Computed values

| compound | symmetry | system | functional | remark | result |
|---|---|---|---|---|---|
| amorphous WO3 with 4.1 OH per nm² (a model of tungsten's native oxide) versus amorphous SiO2 with 4.1 OH per nm² | - | initial uptake of Hf(NO3)4 with no inhibitor, precursor at 10 Pa | transition-state theory on HSE06-D3(BJ)//r2SCAN+rVV10 (no better than guessing on published processes) | r2SCAN+rVV10 missed its lab check on sticking probabilities; first steps on ideal surfaces, not a film's selectivity; one patch of a glass that a learned potential made; the slab has a lower form; this approach missed its lab check on selectivity; uptake on oxidised W may be too high | orders of magnitude in uptake-rate ratio, oxidized W over SiO2, at 150 °C 3.4; orders of magnitude in uptake-rate ratio, oxidized W over SiO2, at 250 °C 4.0; orders of magnitude in uptake-rate ratio, oxidized W over SiO2, at 350 °C 4.3 |
| gas-phase DEA reaction OsO2F + e⁻ → OsOF⁻ + O | - | - | r2SCAN-D4//ωB97X-D3(BJ) | not checked against measurements | thermochemical onset at 0 K 3.99 eV |
| Y2B3C2 | Cmmm | at the r2SCAN equilibrium geometry, lattice constants ordered a < c < b | LAK | - | ballistic conductance per unit area across the (001) plane 0.458 ×10¹⁵ S/m²; ballistic conductance per unit area across the (100) plane 0.488 ×10¹⁵ S/m²; ballistic conductance per unit area across the (010) plane 0.631 ×10¹⁵ S/m²; ballistic conductance per unit area across the (110) plane 0.500 ×10¹⁵ S/m²; ballistic conductance per unit area across the (101) plane 0.479 ×10¹⁵ S/m²; ballistic conductance per unit area across the (011) plane 0.472 ×10¹⁵ S/m² |
| a-Si3N4 slab terminated by NH2 (4.3 nm⁻²) and NH (4.3 nm⁻²) | - | WF6 adsorbed on a full inhibitor layer of acetylacetone (enol) (bound by Hacac + NH2* → C5H7O2* + NH3; 3.4 per nm²), less one molecule per cell,, 1.16 nm² supercell, gas pressure 10 Pa | transition-state theory on rev-vdW-DF2//r2SCAN+rVV10 | not checked against measurements; one patch of a glass that a learned potential made; the slab has a lower form; with estimated vibrations | log10 of the equilibrium fractional coverage by the intact molecule at 400 °C, ignoring reactions -9.7 |
| perovskite SrTiO3 with 3 Sr replaced by Ca in a supercell of 8 formula units | - | one quasi-random cell, stress-free, space group Pm, pseudocubic axes a ≤ b ≤ c, single domain at 0 K and fixed strain | DFT (LDA) | the same calculation in r2SCAN+rVV10 missed its lab check; the perovskite cell's tilts and polarity may come from its cation order; the cell is polar, so this may be a frozen ferroelectric's response; omits the quantum motion that keeps real SrTiO3 non-polar | ΔD/(ε0 ΔE) along a between E = ±1 MV/cm 173; ΔPa at E = 1 MV/cm 15.20 μC/cm2; dielectric energy density under a field of 1 MV/cm applied along a 6.23 J/cm³ |
| nitrogen incorporated in place of oxygen in an amorphous In-Zn-O network (In-to-Zn ratio of 1 to 1) | - | site mean | DD-PBE0 | a learned potential made the glass; not checked against measurements, and a related check on crystals missed; a single hole may be bound too weakly | donor ionization energy (0/1+) 0.77 eV; (1-/0) CTL below the CBM 0.78 eV; (0/1+) CTL above the VBM 1.86 eV; acceptor ionization energy (1-/0) 1.85 eV |
| ScAl3 | Pm-3m | freestanding 1.18-nm-thick (111)-oriented thin film, 5 atomic layers thick, top surface covered by an ordered fluorine overlayer at 3.5 atoms nm⁻², T = 300 K, current ∥ [1-21] | PBEsol on rescaled r2SCAN geometries | not checked against measurements | ballistic conductance per unit width at E − EF = -0.2 eV 5.41 G₀/nm; ballistic conductance per unit width at E − EF = -0.1 eV 4.21 G₀/nm; ballistic conductance per unit width at E − EF = +0.1 eV 4.79 G₀/nm; ballistic conductance per unit width at E − EF = +0.2 eV 5.04 G₀/nm |
| hydroxylated monoclinic ZrO2(-111), with 4.5 bridging OH per nm² | - | reaction [C4H9S]* + Ru(EtCp)2 → EtCp* + [C4H9S]Ru(EtCp) (Ru(EtCp)2 = bis(ethylcyclopentadienyl)ruthenium) at a full inhibitor layer of butanethiol (bound by BuSH + OH* → C4H9S* + H2O; 3.0 per nm²), 1.33 nm² cell, gas at 10 Pa | transition-state theory on HSE06-D3(BJ)//r2SCAN+rVV10 | not checked against measurements; no saddle was found; the products lie above the transition state; with estimated vibrations | log10 of the reaction probability at 250 °C -30.7 |
| amorphous InGaZnO4 | - | O atom (neighbours Zn at 1.89 Å (which has 4 O), Zn at 1.94 Å (3 O), In at 2.05 Å (4 O), Zn at 2.33 Å (5 O); 3.89 Å from the defect) at an O vacancy holding one H (charge -1; as H on metal; the missing O was bonded to 1 In and 3 Zn; nearest metals In at 1.4 Å, Zn at 2.2 Å, Zn at 2.4 Å, Zn at 3.0 Å and In at 3.2 Å) | r2SCAN ΔSCF | not checked against measurements; a learned potential made the glass; metals trap two of the electrons, and in HSE06 such forms are almost never as stable as charge +1; includes a lasting rearrangement of the glass; without the cell's charged background, about 0.2 eV higher per unit of positive charge | ΔBE(O 1s) relative to the O mean in the defect-free film -0.79 eV |
| glassy Ga2O3 | - | Ga atom (with a share of the trapped electrons; neighbours O at 1.96, 1.98, 2.01 and 2.16 Å; nearest metal Ga at 2.49 Å; 2.76 Å from the defect) at interstitial H (charge -1; as a hydroxyl; nearest metals Ga at 2.6 Å, Ga at 2.6 Å, Ga at 2.8 Å, Ga at 2.8 Å and Ga at 2.9 Å) | DFT-r2SCAN | such values missed their lab check; a learned potential made the glass; metals trap two of the electrons, and in HSE06 such forms are almost never as stable as charge +1 | ⁷¹Ga quadrupole coupling C_Q (eQV_zz/h) -12.0 MHz; ηQ 0.40 |
| α-cristobalite SiO2(101) with single silanols (one OH per surface Si) at 4.9 per nm² | - | reaction O-Ru(EtCp)* + H2O + H2O → O-Ru(OH)* + EtCpH + H2O (co-reactant's ligand exchange; following O-H* + Ru(EtCp)(dmpd) → O-Ru(EtCp)* + Hdmpd; the grafted Ru is bonded to one O and one OH of the surface; dmpd = 2,4-dimethylpentadienyl), surface cell area 1.63 nm² | r2SCAN+rVV10 | other bonds change too | zero-point vibrational energy (ZPVE) correction to the reaction energy between separated reactants and separated products 0.02 eV |
| bare Ru(0001) | - | reaction RuO4 → RuO4* (between the inhibitors) at a full inhibitor layer of butanal (bound by butanal → C4H7O* + ½ H2; 3.8 per nm²), 1.57 nm² cell | optB88-vdW//r2SCAN+rVV10 | not checked against measurements; the inhibitors move aside, over an unknown barrier | ΔE, separated reactants → adsorbed products -3.30 eV |